Ge2W in I4/mmm by WC → average DOS within approximately ±0.2 eV of the Fermi level 0.277 states/eV per atom, average Fermi velocity 4.563 10⁵ m/s
ScNaTe2 in R3m by DFT-PBEsol → formation energy from the elements -1.1 eV atom⁻¹
SrHgSn in P63mc, -1% uniaxial strain along [0001] by DFT-r2SCAN → minimum optical phonon frequency ω_min at the Γ point (imaginary modes negative) 47.19 cm^-1
YSc3S4 in Pm-3m by PET-OMAD-S (machine-learned potential) → cell volume per atom 18 Å³ per atom
Sn3Si2Ge in Imm2, -0.5% biaxial strain in the (001) plane by DFT-PBEsol (remark: without LO-TO splitting) → top zone-centre optical mode 382 cm^-1
Sr4Sn2SiGe3 in Cm by DFT-PBEsol → cell volume per atom 27 Å³ per atom
Mg2SiO4 in Cmc21, under 5 GPa by DFT-PBEsol → minimum optical phonon frequency ω_min at the Γ point (imaginary modes negative) 103.0 cm^-1, average electronic part of the relative permittivity 3.298, long-wavelength refractive index n∞ averaged over polarisation directions 1.816; vs measured: Mg2SiO4 (olivine) at ambient pressure: refractive index 1.651 (at 589 nm, mean index)
AsTe2 in C2/m by mBEEF → computed Eg (direct) 0.205 eV
InGa4P5 in R3m by DFT-PBEsol → minimum optical phonon frequency ω_min at the Γ point (imaginary modes negative) 47.09 cm^-1
MgZn3SeSTe2 in Pm by DFT-PBEsol → computed Eg (direct) 0.904 eV
ordered In0.75Ga0.25Sb in P-4m2 by DFT (LDA) → cell volume per atom 32 Å³ per atom
RbCuSeTe2 in C2/c, lattice fixed to that of RbAuSeTe2 by DFT-PBEsol → minimum optical phonon frequency ω_min at the Γ point (imaginary modes negative) 15.88 cm^-1
ordered Sn0.25Si0.75 in R-3m, lattice fixed to that of GeSi3 by DFT-r2SCAN → minimum optical phonon frequency ω_min at the Γ point (imaginary modes negative) 45.47 cm^-1
Cs2PbGeBr6 in R-3, under 3 GPa by SevenNet-l3i5 (machine-learned potential) → cell volume per atom 34 Å³ per atom
InAl2P3 in I-4m2, (001) plane strained biaxially by -1% by DD-PBE0 → computed electronic band gap 2.1 eV
BaCaPt2O6 in Amm2 by DFT-HSE06 → maximum phonon frequency at Γ (simulation cell) 708.1 cm^-1, alloy formation enthalpy from the Cmcm parent compounds CaPtO3 and BaPtO3 31.39 meV per atom
VAu2 in Cmcm by HSEsol → computed electronic band gap 0.0 eV
PdPtH6 in R-3 by r²SCAN+SOC → average DOS within approximately ±0.2 eV of the Fermi level 0.127 states/eV per atom
ordered Ge0.25Si0.75 in P3m1, (0001) plane strained biaxially by +1.2% by GFN1-xTB (tight binding) → cell volume per atom 23 Å³ per atom
MgScCu in Cmcm, lattice fixed to that of MgScPt by DFT-r2SCAN → λe-ph 0.406, electron mean free path at 300 K 5.579 nm
SrCaNb2B8 in Immm by DFT-PBEsol → formation energy from the elements -0.5 eV atom⁻¹
BaGe2O5 in P-1 by DFT-r2SCAN → static εr 15
Nb3V3AlSn in R3 by DFT-r2SCAN → a-axis length 7.259 Å, c-axis length 8.574 Å, mass per unit volume 7.351 g/cm3, average nearest-neighbor distance 2.539 Å
Pb4SSe2Te in P4/mmm, (001) plane strained biaxially by -0.5% by PET-MAD-S 1.6 (machine-learned potential) → cell volume per atom 30 Å³ per atom
CdAc2O4 in I4/mmm by DFT-r2SCAN → electron band mass 0.53 m0
ordered In0.4Ga0.6N in R3m by DFT-PBEsol → minimum optical phonon frequency ω_min at the Γ point (imaginary modes negative) 57.71 cm^-1, lattice thermal conductivity (κxx + κyy + κzz)/3 at 300 K 53.22 W/m-K, in-plane (⊥ c) lattice thermal conductivity at 300 K 65.04 W/m-K, isotropic average of the lattice thermal conductivity tensor at 300 K in the absence of isotopic disorder 56.64 W/m-K
Cu2HgSiS4 in I-42m by DFT-PBEsol → electron band mass 0.13 m0
delta-Ga2O3, under 6 GPa by optB88-vdW → computed Eg (direct) 2.938 eV; vs measured: Ga2O3 (β, monoclinic, C2/m) at ambient pressure: smallest direct gap 4.76 eV
CdSc3C in Pm-3m by DFT-HSE06 → average DOS within approximately ±0.2 eV of the Fermi level 0.910 states/eV per atom
Hf5Cr in P4/mmm by DFT-r2SCAN → formation energy from the elements 0.1 eV atom⁻¹
Cs2Ca2AsBi in P4mm by DFT-r2SCAN → mass per unit volume 4.211 g/cm3, average nearest-neighbor distance 3.342 Å, a-axis length 5.346 Å, c-axis length 8.692 Å, mean Bi-site bond distance (CN = 4) 3.210 Å
Li2TlAsCl6 in R-3 by DFT-PBEsol → electron band mass 0.72 m0